Simulation summary

RPBE-D3//r²SCAN+rVV10 gives atomic N adsorbed on α-cristobalite SiO2(101) with 4.9 F per nm² (coverage 0.61 per nm², reacted: NO (with O from the surface, on Si)) (remark: not checked against measurements; other products may be lower) an energy change on reactive adsorption of the gas-phase molecule (negative if exothermic) of -0.95 eV.